Calculated properties

Compound, Symmetry, System, Theory, net magnetization [Bohr magnetons per atom]
BFe(001) surface, Cmcm, slab thickness = 7.4 Å, PBE, 0.72
AlB2V2, Cmmm, -, LDA, 0.00
HfO4V, -, "(010)-oriented slab, t_film ≈ 13 Å, surface ∥ parent {110}_tet, Se replacing the outermost O", PBEsol, 0.18
C38-type AlGeMn(100) surface, -, slab thickness = 3.8 Å, PBEsol, 1.00